{"formula": "KNaPtH₆", "sg": "P312, trigonal", "xc": "r2SCAN shifted to the HSE06 gap", "direct optical absorption onset E_onset at 1 μm⁻¹ [eV]": 5.45, "computed E_onset − Eg [eV]": 0.51, "direct optical absorption onset E_onset at 10 μm⁻¹ [eV]": 5.80, "absorption coefficient at 589 nm from direct transitions [per μm]": 0.00, "ideal solar cell efficiency for a 0.5 μm thick absorber with direct absorption only [%]": 0.0}
{"formula": "CaBi₂F₈", "sg": "I4/mmm, tetragonal", "xc": "r2SCAN shifted to the HSE06 gap with spin–orbit coupling", "direct optical absorption onset E_onset at 1 μm⁻¹ [eV]": 5.63, "computed E_onset − Eg [eV]": 1.09, "direct optical absorption onset E_onset at 10 μm⁻¹ [eV]": 5.79, "absorption coefficient at 589 nm from direct transitions [per μm]": 0.00, "ideal solar cell efficiency for a 0.5 μm thick absorber with direct absorption only [%]": 0.0}
{"formula": "SrReCl₆", "sg": "R3̄, rhombohedral", "xc": "r2SCAN+rVV10 shifted to the HSE06 gap", "direct optical absorption onset E_onset at 1 μm⁻¹ [eV]": 3.02, "computed E_onset − Eg [eV]": 0.13, "direct optical absorption onset E_onset at 10 μm⁻¹ [eV]": 3.23, "absorption coefficient at 589 nm from direct transitions [per μm]": 0.00, "ideal solar cell efficiency for a 0.5 μm thick absorber with direct absorption only [%]": 3.2}
{"formula": "dicalcium uranate (Ca₂UO₅)", "sg": "P2₁/c, monoclinic", "xc": "r2SCAN shifted to the HSE06 gap", "direct optical absorption onset E_onset at 1 μm⁻¹ [eV]": 4.57, "computed E_onset − Eg [eV]": 0.52, "direct optical absorption onset E_onset at 10 μm⁻¹ [eV]": 4.90, "absorption coefficient at 589 nm from direct transitions [per μm]": 0.00, "ideal solar cell efficiency for a 0.5 μm thick absorber with direct absorption only [%]": 0.0}
{"formula": "LaNbVO6", "sg": "C2", "xc": "r2SCAN+U shifted to the HSE06 gap", "direct optical absorption onset E_onset at 1 μm⁻¹ [eV]": 3.07, "computed E_onset − Eg [eV]": 0.03, "direct optical absorption onset E_onset at 10 μm⁻¹ [eV]": 4.76, "absorption coefficient at 589 nm from direct transitions [per μm]": 0.00, "ideal solar cell efficiency for a 0.5 μm thick absorber with direct absorption only [%]": 2.2}
{"formula": "AgBiCr₄O₁₄", "sg": "I4, tetragonal", "xc": "r2SCAN shifted to the HSE06 gap", "direct optical absorption onset E_onset at 1 μm⁻¹ [eV]": 3.23, "computed E_onset − Eg [eV]": 0.05, "direct optical absorption onset E_onset at 10 μm⁻¹ [eV]": 3.41, "absorption coefficient at 589 nm from direct transitions [per μm]": 0.00, "ideal solar cell efficiency for a 0.5 μm thick absorber with direct absorption only [%]": 2.6}
{"formula": "HgC₃NH₄Cl₂", "sg": "P1̄, triclinic", "xc": "r2SCAN+rVV10 shifted to the HSE06 gap", "direct optical absorption onset E_onset at 1 μm⁻¹ [eV]": 4.11, "computed E_onset − Eg [eV]": 0.16, "direct optical absorption onset E_onset at 10 μm⁻¹ [eV]": 4.71, "absorption coefficient at 589 nm from direct transitions [per μm]": 0.00, "ideal solar cell efficiency for a 0.5 μm thick absorber with direct absorption only [%]": 0.0}
{"formula": "BaIn₂HfF₈", "sg": "P2/m, monoclinic", "xc": "r2SCAN shifted to the HSE06 gap", "direct optical absorption onset E_onset at 1 μm⁻¹ [eV]": 3.81, "computed E_onset − Eg [eV]": 0.77, "direct optical absorption onset E_onset at 10 μm⁻¹ [eV]": 3.99, "absorption coefficient at 589 nm from direct transitions [per μm]": 0.00, "ideal solar cell efficiency for a 0.5 μm thick absorber with direct absorption only [%]": 0.5}
{"formula": "C6H13InO3", "sg": "P1", "xc": "r2SCAN+rVV10 shifted to the HSE06 gap", "direct optical absorption onset E_onset at 1 μm⁻¹ [eV]": 5.30, "computed E_onset − Eg [eV]": 0.06, "direct optical absorption onset E_onset at 10 μm⁻¹ [eV]": 6.05, "absorption coefficient at 589 nm from direct transitions [per μm]": 0.00, "ideal solar cell efficiency for a 0.5 μm thick absorber with direct absorption only [%]": 0.0}
{"formula": "Li2CdNiF6", "sg": "R3", "xc": "r2SCAN+U shifted to the HSE06 gap", "direct optical absorption onset E_onset at 1 μm⁻¹ [eV]": 6.31, "computed E_onset − Eg [eV]": 0.78, "direct optical absorption onset E_onset at 10 μm⁻¹ [eV]": 7.43, "absorption coefficient at 589 nm from direct transitions [per μm]": 0.00, "ideal solar cell efficiency for a 0.5 μm thick absorber with direct absorption only [%]": 0.0}
{"formula": "GaGeBr5", "sg": "Cc", "xc": "r2SCAN+rVV10 shifted to the HSE06 gap", "direct optical absorption onset E_onset at 1 μm⁻¹ [eV]": 3.29, "computed E_onset − Eg [eV]": 0.10, "direct optical absorption onset E_onset at 10 μm⁻¹ [eV]": 3.71, "absorption coefficient at 589 nm from direct transitions [per μm]": 0.00, "ideal solar cell efficiency for a 0.5 μm thick absorber with direct absorption only [%]": 2.2}
{"formula": "Ra₂La₂Fe₄O₁₁", "sg": "Cmmm, orthorhombic", "xc": "r2SCAN+U shifted to the HSE06 gap", "direct optical absorption onset E_onset at 1 μm⁻¹ [eV]": 3.61, "computed E_onset − Eg [eV]": 0.30, "direct optical absorption onset E_onset at 10 μm⁻¹ [eV]": 3.79, "absorption coefficient at 589 nm from direct transitions [per μm]": 0.00, "ideal solar cell efficiency for a 0.5 μm thick absorber with direct absorption only [%]": 0.7}